Computed values

Task: estimate the r²SCAN+rVV10 result for C2H4 adsorbed on the clean In0.5Ga0.5As(110) surface (non-dissociative adsorption, θ = 0.69 nm⁻²) (remark: the alloy is an ordered stand-in).
Answer: deformation energy of the surface 0.05 eV, deformation energy of the adsorbate 0.01 eV, interaction energy of the deformed adsorbate and surface -0.63 eV, nonlocal dispersion term of the adsorption energy -0.19 eV, zero-point energy change on adsorption 0.04 eV and highest harmonic wavenumber of the adsorbate 3219 cm-1

Task: estimate the r²SCAN on HSE06 geometries result for a Ga-on-Al substitution complexed with a Zn-on-Al substitution in aluminum nitride (charge +1, spin 1, about Cs symmetry, nucleus: Al with 4 N at 1.87 to 1.91 Å, 1.91 Å from the atom with the most spin, mean of 2 alike).
Answer: quadrupole coupling eQVzz/h of ²⁷Al 4.20 MHz and net spin on the atom (in its Voronoi cell) -0.002 electrons

Q: What does r2SCAN meta-GGA give for an In atom (with a share of the trapped electrons; neighbours O at 2.15, 2.29, 2.29, 2.36 and 2.38 Å; nearest metal Zn at 2.79 Å; 3.97 Å from the defect) at an O vacancy holding one H (charge -1; as H on metal; the missing O was bonded to 1 In and 2 Zn; nearest metals Zn at 1.8 Å, In at 2.4 Å, Zn at 2.4 Å, In at 3.4 Å and Zn at 3.7 Å) in amorphous In-Zn oxide (In:Zn = 1:1) (remark: a learned potential made the glass; it may ionize in a larger cell; metals trap two of the electrons, and in HSE06 such forms are almost never as stable as charge +1)?
A: The gain of s electrons in the atom's sphere (relative to the same atom without the defect) is 0.09.

Task: estimate the r2SCAN meta-GGA result for an O-on-C substitution complexed with a Ti-on-Si substitution in 4H-silicon carbide (#186) (4H polytype, charge 0, on the C site with 4 Si at 1.88 to 1.90 Å and the Si site with 4 C at 1.88 to 1.89 Å, atom: O with 2 Si at 1.69 Å and 1 Ti at 2.10 Å, part of the defect) (remark: the ground state's spin is unsure).
Answer: Bader charge of O (ground state) -1.65 e

Task: estimate the r²SCAN+rVV10 result for one O atom on free-standing monolayer h-BN with a 21.8° tilt boundary of pentagons and heptagons, with B-B bonds (the relaxed defect's two sides differ, and one is called the upper, where it lands from above).
Answer: height above the sheet's mid-plane 1.24 Å, Bader charge of O -1.61 e, magnetic moment in the PAW sphere of O 0.00 μB, shortest distance from the guest O to the sheet's B 1.38 Å, largest displacement of an atom of the sheet 0.52 Å and net spin moment 0.00 μB

Q: What does r²SCAN on r²SCAN+rVV10 geometries give for intact adsorbed TiBr4 on a-SiO2 (4.1 OH/nm²) (at a coverage of 0.69/nm²) (remark: one small patch, and a learned potential made the glass; the surface is metastable, as it has a lower form)?
A: The shift of the vacuum level by the adsorbate (relative to the adsorbate-free surface) is -0.04 eV.

Task: estimate the transition-state theory with Eckart tunneling on PW6B95-D3(BJ)//ωB97X-D3(BJ) result for the gas-phase ligand exchange Ni(acac)2 + SiH2I2 → Ni(acac)I + SiH2IOC(CH3)(CHC(CH3)(O)) (acac: acetylacetonate) (remark: not checked against measurements; a ground state's spin is unsure; overstated, as the saddle lies below the reactants).
Answer: log10 of the rate constant in cm³ molecule⁻¹ s⁻¹ (100 °C, high-pressure limit) -17.3, log10 of the rate constant in cm³ molecule⁻¹ s⁻¹ (200 °C, high-pressure limit) -17.2, log10 of the rate constant in cm³ molecule⁻¹ s⁻¹ (300 °C, high-pressure limit) -17.2 and log10 of the rate constant in cm³ molecule⁻¹ s⁻¹ (400 °C, high-pressure limit) -17.1

Task: estimate the r²SCAN+rVV10 result for an isolated Co adatom on the bare TaC(100) surface (remark: this method missed its lab check on barriers; functionals disagree on its spin).
Answer: hopping diffusion barrier in the easiest direction 0.188 eV

Task: estimate the HSE06 at r²SCAN's lattice result for a Ti-on-In substitution complexed with an O self-interstitial in cubic indium oxide (q = +2, point group C1) (remark: further local modes may be missing).
Answer: bond length O-O (at the defect) 1.298 Å

Task: estimate the r²SCAN+rVV10 result for the reaction PH2C(CH3)3(g) → PHC(CH3)3* + H* (dissociative adsorption; PHC(CH3)3 goes to the Ga atom and H to the As atom) at two bonded surface atoms (bare Ga and bare As) on clean (110) surface of GaAs (surface supercell of 1.35 nm²).
Answer: P-Ga distance at the transition state (a bond that the reaction forms) 2.36 Å, H-As distance at the transition state (a bond that the reaction forms) 1.70 Å, P-H distance at the transition state (a bond that the reaction breaks) 1.90 Å and lower bound on the transition state's imaginary frequency 726 cm-1

Q: What does RPBE//r²SCAN+rVV10 give for the removal of one surface atom as H2O(g) on originally adsorbate-free (101) facet of anatase TiO2 after an uptake of 7.8 HCl per nm² (cell area 1.16 nm²) (remark: not checked against measurements; a rebuilt layer, which a real surface needn't reach; an upper bound)?
A: The removal energy (at the easiest site found, with any ligands taken from the surface) is 0.39 eV.

Q: What does PBEsol ΔSCF on r²SCAN geometries give for a F-on-O substitution complexed with a Zr-on-Hf substitution in monoclinic hafnium oxide (charge +1, on the O site with 3 Hf at 2.04 to 2.14 Å, atom: Hf with 6 O at 2.04 to 2.22 Å and 1 F at 2.18 Å, 2.2 Å from the defect) (remark: such values missed their lab check, which had only other elements; the frozen core may make Hf's shifts 10 to 20% too large)?
A: The core-level Hf 4f binding-energy shift (relative to the perfect crystal) is 0.51 eV.